Q: What does r2SCAN on r2SCAN+rVV10 geometries give for a surface Ir atom (bonded to 9 Ir, and to Cl and Mo of the adsorbate; 0.1 Å above the adsorbate-free surface's top heavy atom) beside the adsorbed product of the step MoCl4* → MoCl3* + Cl* (earlier: MoCl5 dissociates at its bond to Cl) on pristine Ir(111) (0.98 nm⁻² coverage) (remark: the product may have lower forms)?
A: The atoms-in-molecules (AIM) charge on Ir in the ground state is 0.06 e and the QTAIM charge of Ir in the presence of the core hole, including the hole's charge is -0.10 e.